Simulation summary

Formula  Symmetry  System  Functional  Remark  Result
gaseous ZnMe2(NCMe)  -  NCMe: acetonitrile  PBE0-D3(BJ)  -  dipole moment 5.47 D; HOMO energy -6.48 eV; calculated HOMO-LUMO gap 5.93 eV; zero-point energy 305.8 kJ/mol; standard entropy at 298 K 447 J/(mol K); harmonic wavenumber of the strongest infrared band 715 cm-1
[Ti(NH₃)(OH)₄] species in an aqueous medium  -  TBP geometry, singlet  B3LYP-D4/C-PCM with no outer waters  -  bond length from Ti to ammonia 2.284 Å; shortest bond length from Ti to hydroxide 1.842 Å; longest bond length from Ti to hydroxide 1.869 Å
amorphous In-Ga-Zn oxide (In:Ga:Zn = 3:1:1)  -  O atom (bonded to 4 In and 1 Zn; 3.00 Å from the defect) at an O vacancy (charge 0; the missing O was bonded to 2 In and 2 Zn; nearest metals In at 1.7 Å, Zn at 2.1 Å, In at 2.2 Å, Zn at 2.6 Å and Ga at 3.2 Å)  HSE06 on r2SCAN geometries  such values missed their lab check; a learned potential made the glass; the sign means little, as η is near 1  quadrupole coupling C_Q of ¹⁷O 2.13 MHz
W-substituted orthorhombic Pca2_1 Hf₀.₅Zr₀.₅O₂ (W on 6.25% of cation sites) compensated by vacancies on 3.12% of cation sites  -  zero external stress, one Zr₁₅Hf₁₄W₂O₆₄ SQS supercell, one domain, index 1 for the long axis and 3 for the polar axis, pointing along P relative to fluorite  r2SCAN+rVV10  not checked against measurements  piezoelectric constant e33 -1.71 C/m²; piezoelectric constant e31 -2.35 C/m²; piezoelectric constant e32 -1.76 C/m²; piezoelectric constant e15 -0.34 C/m²; piezoelectric constant e24 0.55 C/m²
the gas-phase reaction SiCl(CH3)3 + Si(OH)(OSiH3)3 → Si(CH3)3(OSi(OSiH3)3) + HCl  -  second reactant: a molecular model of a lone silanol; surface modeled: silica  transition-state theory with Eckart tunneling on r2SCAN-D4//ωB97X-D3(BJ)  not checked against measurements  log10 of the rate constant in cm³ molecule⁻¹ s⁻¹ (100 °C, high-pressure limit) -30.9; log10 of the rate constant in cm³ molecule⁻¹ s⁻¹ (200 °C, high-pressure limit) -27.9; log10 of the rate constant in cm³ molecule⁻¹ s⁻¹ (300 °C, high-pressure limit) -25.9; log10 of the rate constant in cm³ molecule⁻¹ s⁻¹ (400 °C, high-pressure limit) -24.5
a-In–Ga–Zn–O with cation ratio In:Ga:Zn = 3:2:1  -  12 O atoms (those within 4 Å of the defect) at an O vacancy (charge 0; the missing O was bonded to 2 In and 2 Ga; nearest metals In at 2.1 Å, In at 2.1 Å, Ga at 2.1 Å, Ga at 2.4 Å and In at 3.5 Å)  r2SCAN  not checked against measurements; a learned potential made the glass  mean initial-state O 1s binding-energy shift (relative to the same atoms without the defect) 0.00 eV
anion fragmentation (RhF₂(NH₂)⁻ → RhF₂ + NH₂⁻, gas phase)  -  -  ωB97M-V//ωB97X-D3(BJ)  not checked against measurements  dissociation energy at 0 K 3.83 eV
the gas-phase dissociative electron attachment e⁻ + ZnH(OEt) → ZnH + OEt⁻  -  -  PBE0-D3(BJ)//ωB97X-D3(BJ)  not checked against measurements  thermochemical threshold energy at 0 K 2.01 eV
diamond-cubic Ge (Fd-3m) with 3.12% of its atoms replaced by P (1.4×10²¹ cm⁻³)  -  periodic dopants in charge state q = 0, undoped lattice parameters from r2SCAN, w/o SOC, CB edge taken as Ec(L)  LAK on r2SCAN geometries  not checked against measurements  shift on doping of the lowest level into which the conduction band edge splits -0.371 eV; spectral weight of the lowest level into which the conduction band edge splits 23 %; shift on doping of the second-lowest level into which the conduction band edge splits -0.105 eV; spectral weight of the second-lowest level into which the conduction band edge splits 72 %
the gas-phase silylation NbCl5 + Si2H6 → Nb(SiH3)Cl4 + SiH3Cl  -  -  PBE0-D3(BJ)//ωB97X-D3(BJ)  not checked against measurements  reaction enthalpy at 298 K 8.0 kJ/mol
elementary step W(CO)₂* + * → W(CO)* + CO* on W(110)  -  -  rev-vdW-DF2  this method missed its lab check  activation barrier from the adsorbed reactant 1.13 eV
clean (111) surface of copper  -  N atom (bonded to H and 2 C, and to Cu of the surface) of intact adsorbed HNMe2, surface concentration Γ = 1.14 nm⁻²  r2SCAN ΔSCF on r2SCAN+rVV10 geometries  not checked against measurements  core-level N 1s binding-energy shift (relative to N bonded to H and 2 C in gaseous HNMe2, after adding the adsorbate-free surface's work function) -0.16 eV; initial-state part of the N 1s shift (relative to N bonded to H and 2 C in gaseous HNMe2, after adding the adsorbate-free surface's work function) 2.70 eV; final-state (screening) part of the N 1s shift (relative to N bonded to H and 2 C in gaseous HNMe2, after adding the adsorbate-free surface's work function) -2.86 eV
bare bixbyite Y2O3(111)  -  -  HSE06//r2SCAN+rVV10  a thin slab's edges, which may be those of its other face  valence band maximum relative to the vacuum level -6.37 eV; conduction band minimum relative to the vacuum level -1.99 eV
first transition state in the aqueous cleavage of the Ge-O bond of Ge(OH)3-OSiH3 (a cluster model of SiGe's oxide) by H2O2 (keeping its O-O bond)  -  3 further explicit waters, etchant at 1 mol/L, associative path; at this point: Ge-O forms and H transfer  ωB97M-V/SMD//B3LYP-D4  -  Ge-O Wiberg bond order (bond to the leaving group) 0.64; intrinsic atomic orbital charge on the central Ge 1.73 e; intrinsic atomic orbital charge on the leaving O -0.96 e; Ge-O Wiberg bond order (forming bond) 0.38
TiN(111), with a full layer of F in the places of the next N  -  reaction Ru(tmm)(CO)3 → Ru(tmm)(CO)2* + CO (Ru(tmm)(CO)3 = tricarbonyl(trimethylenemethane)ruthenium), 0.93 nm² cell, gas at 10 Pa  transition-state theory on optB88-vdW//r2SCAN+rVV10  r2SCAN+rVV10 missed its lab check on sticking probabilities; a higher saddle may lie on the way  Arrhenius activation energy of the reaction from the adsorbed state (250 °C) 1.75 eV; log10 of the rate constant of the reaction from the adsorbed state in s⁻¹ (250 °C) -2.7; log10 of the reaction probability per collision (250 °C) -15.9
ZnTe  F4̄3m, no. 216  arsenic-on-zinc substitution (AsZn)  r2SCAN+rVV10  -  distance from the As atom to its nearest neighbour, Zn (charge -1) 2.42 Å; displacement of the As atom from the lattice site (charge -1) 0.98 Å; distance from the As atom to its nearest neighbour, Zn (charge -3) 2.38 Å; displacement of the As atom from the lattice site (charge -3) 1.61 Å